DFT results

cubic In2O3, Si-O pair (Si_In–O_i), charge +2, spin 1/2, on the In site with 6 O at a mean 2.19 Å, about C1 symmetry, nucleus: In with 6 O at 2.07 to 2.49 Å, 3.09 Å from the atom with the most spin by PBEsol on HSE06 geometries (remark: the isotropic part lacks core polarization) → isotropic ¹¹⁵In hyperfine coupling a -7.30 MHz, axial ¹¹⁵In hyperfine coupling b (A∥ = a + 2b) 2.84 MHz
InGaZnO4 (space group P2/m), Hf on In's site next to interstitial O, Ga and Zn ordered in rows, charge +2, spin 1/2, on the In site with 6 O at a mean 2.19 Å, about Cs symmetry, nucleus: In with 6 O at 2.09 to 2.27 Å, 2.98 Å from the atom with the most spin, mean of 2 alike by DD-PBE0 on HSE06 geometries (remark: the isotropic part lacks core polarization) → isotropic ¹¹⁵In hyperfine coupling a -41.1 MHz, axial ¹¹⁵In hyperfine coupling b (A∥ = a + 2b) 6.92 MHz